Pt₈Si₃B [No. 8]
functional: r²SCAN
shear modulus: 64 GPa
Young's modulus: 177 GPa

CoGa2S4 [I-4]
functional: HSE
computed least direct gap: 3.34 eV
density: 3.66 g/cm³
energy above competing phases: -28 meV/atom

Lu₂PtB₃C₃Bi [No. 146]
functional: HSE
remark: without spin-orbit coupling
computed band gap: 0.05 eV

2H-TaTe2 [P63/mmc]
functional: r²SCAN+D4
computed least direct gap: 0.16 eV

lead zirconate [No. 74]
functional: r²SCAN
shear modulus: 76 GPa
Young's modulus: 197 GPa

ZrTi₃N₃ [No. 12]
functional: r²SCAN
volume: 11.6 Å³/atom

SrPd₃Ag₂ [No. 191]
functional: r²SCAN
shear modulus: 43 GPa
Young's modulus: 114 GPa

YTa₆O₁₂ [No. 44]
functional: r²SCAN
shear modulus: 120 GPa
Young's modulus: 301 GPa

Zr₂H₃Se [No. 164]
functional: GGA-PBEsol
shear modulus: 30 GPa
Young's modulus: 77 GPa

Be3Al2GeSe4 [C2], (10-1) surface
functional: r²SCAN+rVV10
surface energy: 0.75 J/m2

Mg₃Al₂C₂S₂ [No. 164]
functional: r²SCAN+rVV10
net magnetic moment: 0.00 μB/atom

Ga19Sb15P4 [R3]
functional: r²SCAN
density: 5.35 g/cm³
energy above competing phases: 30 meV/atom
cohesive energy: 3.05 eV/atom

KBeAlAsP [No. 44]
functional: HSE
computed band gap: 1.90 eV

Sr₄Bi₂Te [No. 122]
functional: G0W0 with spin-orbit coupling
computed band gap: 1.45 eV

SmBiO₃ [No. 148], carriers: electrons
functional: a thermal average over PBEsol's bands (fitted to HSE06's)
electrons' conductivity mass on HSE06's bands: 0.645 mₑ

Zn₂InPN₄ [No. 31]
functional: r²SCAN
lattice thermal conductivity in its best direction at 300 K by the Boltzmann equation in r2SCAN: 31.44 W/(m K)